Computed values

- scheelite-type AgO4Re, +3.6% (100) biaxial strain: WC strain energy per atom 7.372 meV/atom, avg. in-plane stress (+ = tension) 2.144 GPa